Simulation summary

At the r²SCAN+U+rVV10 level, the (100) surface plane of Cu9O8(O2) (space group P-1, #2) shows a work function of 6.72 eV.